Simulation summary

1. thermal atomic layer deposition of NiSi on the Ni/Si-terminated (111) surface of NiSi by sequential exposure to Ni(tmeda)Cl2 and SiH2I2, doses: 10 Pa for 2 s then 100 Pa for 10 s, with 5 s purges, tmeda: tetramethylethylenediamine: a mean-field microkinetic model on rev-vdW-DF2 (worse than guessing on published processes) (remark: this model missed its lab check; growth from the precursor alone may be false; the model has no sink for the precursor's carbon, so any that stays limits growth; some by-products' volatility is assumed; self-limited growth; the amount may depend on the film's assumed reach) net per-cycle Ni growth at 400 °C 11 atoms/nm², net per-cycle Si growth at 400 °C 11 atoms/nm²